First-principles data

Crystal, Symmetry, Case, Functional, Volume [Å³ per atom]
BrCl, "Cmcm, No. 63", no spin, r2SCAN+rVV10, 28